First-principles data

## clean Al(111) single-crystal surface, ordered monolayer of the carboxylic acid C7H6O2 (R-COOH → RCOO* + ½ H2, R = phenyl), packing density 3.63 molecules/nm², 1 per supercell
rev-vdW-DF2 results
remark: this kind of calculation missed its lab check; such tilts were far too large
tilt of the tails from the surface normal: 4 degrees

## amorphous In-Ga oxide (In:Ga = 1:2), O atom (bonded to 3 In; 2.99 Å from the defect) at an O vacancy holding one H (charge -1; as H on metal; the missing O was bonded to 3 Ga; nearest metals Ga at 1.6 Å, Ga at 2.1 Å, Ga at 2.9 Å, In at 3.1 Å and In at 3.4 Å)
LAK on r2SCAN geometries results
remark: such values missed their lab check; a learned potential made the glass; metals trap two of the electrons, and in HSE06 such forms are almost never as stable as charge +1; includes a lasting rearrangement of the glass
quadrupole coupling C_Q of ¹⁷O: 5.12 MHz

## reaction Ni(Me-amd)2(g) + 3 Al(CH3)3(g) → NiAl(s) + 2 Al(Me-amd)(CH3)2(g) + 5 CH3(g), Me-amd: N,N'-dimethylacetamidinate
CCSD(T) with measured sublimation enthalpies and rev-vdW-DF2's formation energy of the solid results
reaction enthalpy at 298 K: 3.41 eV

## layered hexagonal phase of AlN containing lithium at 8.33% and hafnium at 16.7% of the cation sites, constrained to stay flat, stress-free, Al36Hf8Li4N48 SQS supercell, one configuration
r2SCAN+rVV10 results
volume per cation site: 21.03 Å³
c/a ratio: 1.246

## quartz-type germanium(IV) oxide, Br_i migration, path: the lowest for long-range travel along one line, charge +1
r²SCAN results
remark: not checked against measurements
lowest principal value of the saddle's elastic dipole less the ground state's orientation average (positive if it expands the crystal): -3.6 eV
middle principal value of the saddle's elastic dipole less the ground state's orientation average (positive if it expands the crystal): 3.4 eV
highest principal value of the saddle's elastic dipole less the ground state's orientation average (positive if it expands the crystal): 5.6 eV

## 4H-carborundum, P interstitial (P_i)
r²SCAN results
remark: the guest may have taken a host atom's site
distance from the P atom to its nearest neighbour, C (charge +5): 1.75 Å

## SiO2 on (001)-oriented Si0.75Ge0.25 strained to match the silicon lattice, Ge atom (bonded to 3 Si at 2.42 to 2.71 Å and 1 Ge at 2.44 Å; 3.5 Å from the defect's centre; 6.5 Å into the Si0.75Ge0.25 from the other interface) at a Si vacancy (charge -2; 8.9 Å into the Si0.75Ge0.25 from the interface) in a stack
HSE06 ΔSCF results
remark: atoms' shifts narrowly missed their lab check; one small model of the interface; the alloy is an ordered stand-in
core-level Ge 2p binding-energy shift (relative to the same atom without the defect): -1.00 eV

## amorphous GaZnO_x (Ga/Zn = 5/1), O atom (bonded to 2 Ga; to 2 Ga and 1 Zn without the defect; 1.55 Å from the defect) at interstitial H (charge +1; as a hydroxyl; nearest metals Ga at 2.3 Å, Ga at 2.5 Å, Zn at 2.6 Å, Ga at 2.6 Å and Zn at 3.1 Å)
LAK on r2SCAN geometries results
remark: such values missed their lab check; a learned potential made the glass
quadrupole coupling C_Q of ¹⁷O: -5.22 MHz

## hafnon (hafnium(IV) silicate), defect pair of Al replacing Si and La replacing Hf (AlSi–LaHf), charge -1, spin 1/2, about C1 symmetry, nucleus: O with 1 Si at 1.64 Å and 2 Hf at 2.14 to 2.28 Å, 2.37 Å from the atom with the most spin
PBEsol on HSE06 geometries results
isotropic ¹⁷O hyperfine coupling a: -23.3 MHz
axial ¹⁷O hyperfine coupling b (A∥ = a + 2b): -29.0 MHz
quadrupole coupling eQVzz/h of ¹⁷O: 2.36 MHz
net spin on the atom (in its Voronoi cell): 0.180 electrons

## SiH3(NMe2) adsorbed on fluorinated bixbyite Y2O3(111), with 9.3 F per nm², not dissociated, surface concentration 0.52E14 cm-2
r2SCAN+rVV10 results
remark: one of several forms of this termination
deformation energy of the surface: 0.67 eV
deformation energy of the adsorbate: 2.63 eV
interaction energy of the deformed adsorbate and surface: -4.46 eV
nonlocal dispersion term of the adsorption energy: -0.40 eV

## an S vacancy with added N near the interface of amorphous Al2O3 on monolayer MoS2, 1.5 Å into the monolayer MoS2 from interface 1
HSE06+D3(BJ) results
remark: one site in one model; not checked against measurements
passivation reaction energy (negative if exothermic) exchanging atoms with N2 molecules (Fermi level at mid-gap of monolayer MoS2): -1.20 eV
passivation reaction energy (negative if exothermic) from NH3, releasing 3/2 H2 (Fermi level at mid-gap of monolayer MoS2): -0.09 eV

## ZnO(10-10) (wurtzite, P6_3mc, bare surface), etch step (*Br)2(*O)2(*OH)Zn → the surface without it + ZnBr2(g) (ZnBr2 leaving; once the site has reacted with 2 HBr), surface unit cell of 1.34 nm²
r2SCAN+rVV10 results
remark: not checked against measurements; it's only for a move to another site; the saddle may be that of another motion
activation barrier: 1.52 eV
reverse barrier (from the adsorbed products): 1.33 eV
overall barrier (largest rise from any state to a later one, desorption included): 3.16 eV

## YAl3N4 in Cm, monoclinic, Pb replacing Al (PbAl), alloy with ordered site occupancy, 2a crystallographic site with 4 adjacent nitrogen atoms, 1.96 Å away on average
r²SCAN results
Bader charge of the Pb atom (defect charge +1): 1.46 e
Bader charge of the Pb atom (defect charge 0): 1.09 e
Bader charge of the Pb atom (defect charge -1): 0.87 e
Bader charge of the Pb atom (defect charge -2): 0.38 e

## amorphous In-Ga-Zn oxide (In:Ga:Zn = 3:2:1), Zn atom (bonded to 5 O; 3.12 Å from the defect) at interstitial H (charge -1; as H on metal; nearest metals Zn at 1.7 Å, Zn at 1.8 Å, Ga at 3.1 Å, Zn at 3.1 Å and Ga at 3.2 Å)
LAK on r2SCAN geometries results
remark: such values missed their lab check; a learned potential made the glass; usually not the lowest form at this charge
quadrupole coupling C_Q of ⁶⁷Zn: -7.5 MHz

## a single Bi adatom at a close-packed step of fcc Co(100)
RPBE results
distance to the nearest Co atom (at the step's foot): 2.75 Å
Bader charge (at the step's foot): 0.08 e
magnitude of its Hirshfeld spin moment (at the step's foot): 0.10 μB

## interstitial hydrogen in amorphous indium tin zinc oxide (In:Sn:Zn = 1:1:1), site average
DD-PBE0 results
remark: a learned potential made the glass; not checked against measurements; leaves out levels buried in the valence band, so may be too shallow; some of its traps are shallow in r2SCAN, and may ionise in a larger cell
filled Kohn-Sham defect level relative to the conduction band minimum (charge -1, as a hydroxyl beside two trapped electrons): -1.36 eV

## homogeneous gas-phase protolytic reaction between SiHCl3 and CH3SH producing SiHCl2SCH3 and HCl
transition-state theory with Eckart tunneling on r2SCAN-D4//ωB97X-D3(BJ) results
remark: the same calculation in ωB97M-V missed its lab check on rates
log10 of the rate constant in cm³ molecule⁻¹ s⁻¹ (100 °C, high-pressure limit): -27.9
log10 of the rate constant in cm³ molecule⁻¹ s⁻¹ (200 °C, high-pressure limit): -25.0
log10 of the rate constant in cm³ molecule⁻¹ s⁻¹ (300 °C, high-pressure limit): -23.1
log10 of the rate constant in cm³ molecule⁻¹ s⁻¹ (400 °C, high-pressure limit): -21.8

## wurtzite GaN in P63mc, Mn on Ga's site next to interstitial N, charge 0, spin 5/2, about C1 symmetry, nucleus: Ga with 4 N at 1.91 to 1.96 Å, 3.38 Å from the atom with the most spin
HSE06 results
remark: a state with opposed spins is lower; not HSE06's ground state; the isotropic part lacks core polarization
isotropic ⁶⁹Ga hyperfine coupling a: 35.1 MHz
axial ⁶⁹Ga hyperfine coupling b (A∥ = a + 2b): 4.64 MHz

## (101)-oriented alpha-cristobalite SiO2 with a silanol number of 4.9 OH/nm2 (all single silanols), reaction O-WF5* + H2S → O-WF4(SH)* + HF (co-reactant's ligand exchange; following O-H* + WF6 → O-WF5* + HF; the grafted W is bonded to one O of the surface), 1.63 nm² surface cell
transition-state theory on HSE06-D3(BJ)//r2SCAN+rVV10 results
remark: r2SCAN+rVV10 missed its lab check on barriers; a higher saddle may lie on the way
log10 of the rate of crossing the barrier in s⁻¹ (from the gas at 1 Torr, per free site, 100 °C): -9.3
log10 of the rate of crossing the barrier in s⁻¹ (from the gas at 1 Torr, per free site, 200 °C): -7.4
log10 of the rate of crossing the barrier in s⁻¹ (from the gas at 1 Torr, per free site, 300 °C): -6.2
log10 of the rate of crossing the barrier in s⁻¹ (from the gas at 1 Torr, per free site, 400 °C): -5.3
log10 of the rate constant of crossing the barrier in s⁻¹ (from the adsorbed state, 100 °C): -4.7
log10 of the rate constant of crossing the barrier in s⁻¹ (from the adsorbed state, 200 °C): -1.8

## single Si adatom on diamond(111) with one H on each top C atom
HSE06//r2SCAN+rVV10 results
remark: the same calculation in r2SCAN+rVV10 missed its lab check on barriers
hopping diffusion barrier in the easiest direction: 0.065 eV

## clean Ni(111) single-crystal surface, ordered monolayer of the phosphonic acid C6H7O3P (R-PO(OH)2 → RPO3* + H2, R = phenyl)
r2SCAN+rVV10 on rev-vdW-DF2 geometries results
remark: this kind of calculation missed its lab check
packing density with the lowest energy per molecule (out of 3.21, 3.85 and 4.81): 3.85 molecules/nm²

## wurtzite aluminium nitride, defect pair of Zn replacing Al and Zn replacing Al (ZnAl–ZnAl), most stable configuration of each charge state
r²SCAN results
remark: the spin is unsure; not checked against measurements
lowest principal value of the elastic dipole (positive if it expands the crystal) (charge +1, Fermi level at the valence band top): 4.4 eV
middle principal value of the elastic dipole (positive if it expands the crystal) (charge +1, Fermi level at the valence band top): 9.4 eV
highest principal value of the elastic dipole (positive if it expands the crystal) (charge +1, Fermi level at the valence band top): 12.2 eV

## POF3* on Pt(111)
r2SCAN+rVV10//rev-vdW-DF2 results
remark: the same calculation in rev-vdW-DF2 missed its lab check on binding energies
harmonic free energy of adsorption at 10 Pa (200 °C): 0.67 eV
harmonic free energy of adsorption at 10 Pa (300 °C): 0.89 eV
harmonic free energy of adsorption at 10 Pa (400 °C): 1.10 eV

## ZrSSe stacked AbC BaC on a SnS2 layer, its S side down and Se side up (S-Zr-Se), stacking order: bottom → top, anions: uppercase, in-plane lattices: strained to match
HSE06-D3(BJ) on r2SCAN+rVV10 geometries results
remark: not checked against measurements; sensitive to the layer spacing, which this method didn't relax
energy relative to AbC AcB stacking: -18.13 meV per unit cell

## amorphous InGaZnO4 with 6.9 OH groups/nm², C atom (bonded to H and 2 C; C-C 1.41 to 1.42 Å) of intact adsorbed Pt(MeCp)Me3, surface concentration Γ = 0.86 nm⁻²
HSE06 ΔSCF on r2SCAN+rVV10 geometries results
remark: its lab check passed, but had no case like this; one small patch, and a learned potential made the glass; the surface is metastable, as it has a lower form; partly dissociated, with a bond stretched by over 18%; a bond of the surface opens
core-level C 1s binding energy (from the vacuum level of the adsorbate-free surface, calibrated to one measured line): 289.02 eV

## hydroxylated α-Al2O3(0001), with 15.3 bridging OH per nm², reaction O-H* + NbF5 → O-NbF4* + HF (first ligand exchange), 1.37 nm² cell
RPBE//r2SCAN+rVV10 results
remark: r2SCAN+rVV10 missed its lab check on barriers
transition-state energy (relative to the separated reactants): 0.63 eV
reverse barrier (from the adsorbed products): 1.19 eV
overall barrier (largest rise from any state to a later one, desorption included): 1.06 eV

## diamond cubic elemental silicon in Fd-3m, cubic, defect pair of Pt at a substitutional site and Se at a substitutional site (PtSi–SeSi), net magnetization 0 μB (q = +2), 1 μB (q = +1)
HSE06 results
remark: from an extrapolated curve; such barriers missed their lab check, and real ones can be far lower
classical capture barrier from the configuration-coordinate curves (electron capture at charge +2): 1.05 eV

## the reaction SiH3CH3* → CH3* + SiH3* on Si-terminated tetragonal WSi2(112) precovered with 8.0 Cl per nm², 1.24 nm² cell
optB88-vdW//rev-vdW-DF2 results
remark: the same calculation in rev-vdW-DF2 missed its lab check on clean surfaces' barriers; the layer has a lower arrangement that the search missed; the surface itself rearranges; counts from the reactant's rearranged layer; the top may be too high, as its layer is in a higher form than the reactant's; may include a further rebuilding of the surface; only an estimate, as no saddle converged
energy of the transition state relative to the gas-phase reactant: 2.79 eV
energy of the transition state less that on the clean surface, both relative to the gas: 1.84 eV

## gaseous Hf(NiPr2)(OMe)3, name: (diisopropylamido)trimethoxohafnium
G0W0@ωB97X-D3(BJ)//ωB97X-D3(BJ) results
remark: not checked against measurements
binding energy of occupied level 7 (counted from the highest, with levels of like energy grouped): 11.4 eV
binding energy of occupied level 8 (counted from the highest, with levels of like energy grouped): 11.9 eV
binding energy of occupied level 9 (counted from the highest, with levels of like energy grouped): 12.4 eV
binding energy of occupied level 10 (counted from the highest, with levels of like energy grouped): 12.8 eV
binding energy of occupied level 11 (counted from the highest, with levels of like energy grouped): 13.5 eV
binding energy of occupied level 12 (counted from the highest, with levels of like energy grouped): 14.0 eV

## nickel monosilicide in Pnma, orthorhombic, Ca solute, chemical-potential range limited by precipitation of the pure elements or by vacancies forming spontaneously, without other compounds as competing phases
optB86b-vdW on r2SCAN geometries results
remark: the same calculation in r2SCAN missed its lab check; this route is in doubt
equilibrium activation energy of diffusion by Si vacancies, from its most stable site (Ni-rich): 1.57 eV
equilibrium activation energy of diffusion by Si vacancies, from its most stable site (Si-rich): 2.55 eV

## Hf0.25Zr0.75O2:Si (3.12 cat%) in the monoclinic P21/c phase, stress-free, Zr24Hf7SiO64 SQS supercell, one configuration
LDA results
remark: not checked against measurements
shortest edge of the pseudocubic cell: 5.091 Å
middle edge of the pseudocubic cell: 5.141 Å
longest edge of the pseudocubic cell: 5.264 Å

## CCCHCC adsorbed on Al/Cu-terminated θ-CuAl2(101)
RPBE//rev-vdW-DF2 results
remark: the same calculation in rev-vdW-DF2 missed its lab check
formation energy (against CH4(g) and H2(g)): 10.00 eV